Calculated properties

At the PET-OMat-S (machine-learned potential) level, TiC (space group P-6m2) shows a ΔE<sub>f</sub> of -0.18 eV per atom. When TiC (Fm-3m) is measured, the formation enthalpy is -184.5 kJ/mol (298 K).